{"compound": "ordered Cs0.5Li1.5S", "space_group": "P-3m1", "system": "+2% biaxial strain in the (0001) plane", "method": "r2SCAN+SOC", "hole effective mass (harmonic mean over directions) [m_0]": 2.853}
{"compound": "LN-type SnZnO3", "method": "r²SCAN", "hole effective mass (harmonic mean over directions) [m_0]": 2.283}
{"compound": "ordered Cd0.4Mg0.6O", "space_group": "I-4m2", "method": "GGA-PBEsol", "remark": "doubtful", "hole effective mass (harmonic mean over directions) [m_0]": 0.849}
{"compound": "ordered Sn0.25Ge0.25Si0.5O2", "space_group": "Pm", "system": "+1.5% biaxial strain in the (001) plane, other dimensions held", "method": "r2SCAN+D3(BJ)-ATM", "hole effective mass (harmonic mean over directions) [m_0]": 1.399, "strain energy E_s [meV atom⁻¹]": 7.930, "direction-averaged in-plane stress σ_ip (positive for tension) [GPa]": 8.998}
{"compound": "hexagonal K3Sb", "method": "GLLB-SC", "remark": "doubtful", "hole effective mass (harmonic mean over directions) [m_0]": 2.096}
{"compound": "TiMg2SiO6", "space_group": "R3", "method": "r2SCAN+rVV10", "hole effective mass (harmonic mean over directions) [m_0]": 1.607}
{"compound": "Y2O2Se", "space_group": "P-3m1", "system": "+2% uniaxial strain along [0001], other dimensions held", "method": "GGA-PBE", "hole effective mass (harmonic mean over directions) [m_0]": 0.633, "strain energy E_s [meV atom⁻¹]": 3.841, "applied uniaxial stress (σ > 0 for tension) [GPa]": 3.619}
{"compound": "Na2TaNbO6", "space_group": "R3", "method": "LDA", "remark": "doubtful", "hole effective mass (harmonic mean over directions) [m_0]": 5.085}
{"compound": "ZnK4AsP", "space_group": "R3m", "system": "+3% uniaxial strain along [11-20]", "method": "r²SCAN", "remark": "doubtful", "hole effective mass (harmonic mean over directions) [m_0]": 2.309}
{"compound": "Na5SrCaP3", "space_group": "I-4m2", "method": "GGA-PBE", "hole effective mass (harmonic mean over directions) [m_0]": 0.848}
{"compound": "InGa2N3", "space_group": "I-4m2", "method": "LDA", "hole effective mass (harmonic mean over directions) [m_0]": 0.223}
{"compound": "YSc2Al2N5", "space_group": "Immm", "method": "GGA-PBEsol", "hole effective mass (harmonic mean over directions) [m_0]": 0.400}
{"compound": "Li6SbBi", "space_group": "R-3m", "method": "r²SCAN", "hole effective mass (harmonic mean over directions) [m_0]": 0.252}
{"compound": "Al4TeSe2S", "system": "sheet", "method": "r²SCAN", "hole effective mass (harmonic mean over directions) [m_0]": 0.260}
{"compound": "ordered Sc0.4In0.4Al0.2N", "space_group": "R3m", "system": "-0.75% uniaxial strain along [0001]", "method": "GGA-PBEsol", "hole effective mass (harmonic mean over directions) [m_0]": 0.569, "strain energy E_s [meV atom⁻¹]": 0.792, "applied uniaxial stress (σ > 0 for tension) [GPa]": -2.837}
{"compound": "ScSi2NbO8", "space_group": "I-4m2", "method": "GGA-PBEsol", "hole effective mass (harmonic mean over directions) [m_0]": 2.246}
{"compound": "GaLaSrO4", "space_group": "I4mm", "system": "+0.75% biaxial strain in the (110) plane", "method": "PBE+D3", "remark": "doubtful", "hole effective mass (harmonic mean over directions) [m_0]": 2.449}
{"compound": "ordered In0.25Ga0.5Al0.25P", "space_group": "Cm", "method": "LDA", "hole effective mass (harmonic mean over directions) [m_0]": 0.203}
{"compound": "MgCl2", "space_group": "P42/mnm", "system": "+2% biaxial strain in the (001) plane, other dimensions held", "method": "PBEsol+D3", "hole effective mass (harmonic mean over directions) [m_0]": 1.489, "strain energy E_s [meV atom⁻¹]": 4.797, "direction-averaged in-plane stress σ_ip (positive for tension) [GPa]": 1.848}
{"compound": "GaB3N2P2", "space_group": "P3m1", "method": "r2SCAN+rVV10", "hole effective mass (harmonic mean over directions) [m_0]": 1.377}
{"compound": "AlBN2", "space_group": "P-6m2", "method": "PBE+D3(BJ)", "remark": "doubtful", "hole effective mass (harmonic mean over directions) [m_0]": 1.909}
{"compound": "VBr2", "space_group": "P-3m1", "system": "on the lattice of VI2", "method": "LDA (VWN)", "remark": "doubtful", "hole effective mass (harmonic mean over directions) [m_0]": 3.327}
{"compound": "ordered Na0.5Li0.5S", "space_group": "P6_3/mmc", "system": "+1.6% uniaxial strain along [1-100], other dimensions held", "method": "GGA-PBEsol", "hole effective mass (harmonic mean over directions) [m_0]": 0.693, "strain energy E_s [meV atom⁻¹]": 0.729, "applied uniaxial stress (σ > 0 for tension) [GPa]": 0.864}
{"compound": "Hf3Si3N8", "space_group": "P31c", "method": "MS2", "hole effective mass (harmonic mean over directions) [m_0]": 1.070}
{"compound": "LiScAs2O7", "space_group": "C2", "system": "+2.4% uniaxial strain along [100]", "method": "GLLB-SC", "remark": "doubtful", "hole effective mass (harmonic mean over directions) [m_0]": 4.436}
{"compound": "GeSi2O6", "space_group": "C222", "system": "+3% uniaxial strain along [010], other dimensions held", "method": "GGA-PBE", "remark": "doubtful", "hole effective mass (harmonic mean over directions) [m_0]": 3.106, "strain energy E_s [meV atom⁻¹]": 5.637}
{"compound": "Ge3ZrO8", "space_group": "P-4m2", "method": "LDA", "hole effective mass (harmonic mean over directions) [m_0]": 1.337}
{"compound": "Ca4RbAsO3", "space_group": "P-6m2", "method": "r²SCAN", "hole effective mass (harmonic mean over directions) [m_0]": 2.226}
{"compound": "Al2GaBN4", "space_group": "Cm", "method": "r2SCAN+rVV10", "remark": "doubtful", "hole effective mass (harmonic mean over directions) [m_0]": 0.808}
{"compound": "Mg2GeO4", "space_group": "P-3m1", "system": "+0.8% uniaxial strain along [11-20]", "method": "GGA-PBE", "hole effective mass (harmonic mean over directions) [m_0]": 4.481, "strain energy E_s [meV atom⁻¹]": 0.213, "applied uniaxial stress (σ > 0 for tension) [GPa]": 0.948}
{"compound": "ordered PbZr0.5Hf0.5O3", "space_group": "Pmm2", "system": "+2% biaxial strain in the (001) plane, other dimensions held", "method": "r²SCAN", "remark": "doubtful", "hole effective mass (harmonic mean over directions) [m_0]": 0.665}
{"compound": "ordered Ga0.75Al0.25P0.875As0.125", "space_group": "P3m1", "system": "+0.75% biaxial strain in the (0001) plane", "method": "r²SCAN", "hole effective mass (harmonic mean over directions) [m_0]": 0.336, "strain energy E_s [meV atom⁻¹]": 1.438, "direction-averaged in-plane stress σ_ip (positive for tension) [GPa]": 1.532}